Simulation summary

Fe4AlGe in C2/m, #12, element: Fe / r²SCAN / ⁵⁷Fe Δδ_IS (max − min over sites): 0.02 mm/s / ΔE_Q(⁵⁷Fe): 0.26 mm/s
gupeiite (Fe3Si), element: Fe / r²SCAN / ⁵⁷Fe Δδ_IS (max − min over sites): 0.11 mm/s / ΔE_Q(⁵⁷Fe): 0.00 mm/s